First-principles data

* Zn₆S₂TeSe₃ (P1, #1): DFT (LDA) (remark: doubtful: it includes the strain energy of another functional's geometry) energy of mixing from Zn3SSe2 and Zn3STe2 in the Cc structure 8.025 meV/atom